monoclinic PdAu₄Sn [C2/m, No. 12] / GGA-PBEsol / bulk modulus K: 152 GPa
orthorhombic PdAg₅ [Cmmm, No. 65], +2.4% biaxial strain in the (100) plane / r²SCAN / mean atomic volume: 17.0 A^3/atom
rhombohedral AgNiAu₃Sn [R3m, No. 160] / r²SCAN / E_f: 0.10 eV per atom
orthorhombic NiAgSn₈ [C222, No. 21] / MACE-MPA-0 (machine-learned potential) / E_f: -0.04 eV per atom